Computed values

Formula	Symmetry	Method	Volume per atom [Å³/atom]
monoclinic Y3HgInCl12	C2/m	r2SCAN+rVV10	24.9